Calculated properties

We ran r2SCAN+rVV10 on Ag₃LiSe₂ (Pn3̄m) and found that its density ρ is 6.52 g/cm^3, its formation energy ΔE_cp relative to the most competing phases is 60 meV/atom, its cohesive energy is 3.14 eV atom⁻¹ and its density of states at the Fermi level is 0.01 per eV per atom. We ran r2SCAN meta-GGA on CuPt₂Co (R3̄m) and found that its ΔE_f is -0.11 eV atom⁻¹. When Sc₉Pb₂N₆S₂ (P3̄m1) is calculated with r2SCAN meta-GGA, the weighted surface energy of the Wulff shape is 0.65 J/m^2, the area fraction of the dominant facet family in the Wulff shape is 66 %, the flatness of the equilibrium crystal shape is 3.68, the elongation of the equilibrium crystal habit is 1, the sphericity of the equilibrium crystal shape is 0.68 and the energy of formation of a 5 nm nanocrystal is -1.727 eV atom⁻¹. We ran r2SCAN meta-GGA on the (110) surface of Li2Hf6Os5Cu2Sb6 (C2) (remark: may be polar) and found that its surface energy is 1.65 J/m^2. We ran r2SCAN meta-GGA on orthorhombic CaZrO3 (Pnma) and found that its weighted surface energy of the Wulff shape is 1.36 J/m^2, its area fraction of the dominant facet family in the Wulff shape is 43 %, its flatness of the equilibrium crystal shape is 1.01, its elongation of the equilibrium crystal habit is 1.04, its sphericity of the equilibrium crystal shape is 0.94 and its energy of formation of a 5 nm nanocrystal is -3.455 eV atom⁻¹. We ran r2SCAN+rVV10 on SnSc₃KS₆ (P2₁/m) and found that its ΔE_f is -1.82 eV atom⁻¹. When BiLaO₃ (P4/nmm) is calculated with r2SCAN+U, the magnetization M is 0.00 Bohr magnetons per atom. We ran HSE06+D3 on WBS₃ (R3m) and found that its magnetization M is 0.00 Bohr magnetons per atom. We ran r2SCAN meta-GGA on a (310)-oriented surface of WNaO₃ (Im3̄) and found that its surface energy is 1.22 J/m^2. We ran r2SCAN meta-GGA on Sn₃Zr₅O (P6₃/mcm) and found that its K_0 is 130 GPa. When Au₅Os₉Hf₁₂ (Cmmm) is calculated with r2SCAN meta-GGA, the shear modulus μ is 88 GPa and the elastic modulus (E) is 232 GPa. We ran r2SCAN meta-GGA on a neutral Pt vacancy in Mg12Pt10Zn3 (R3m) (Pt-rich) and found that its energy of formation is 0.56 eV.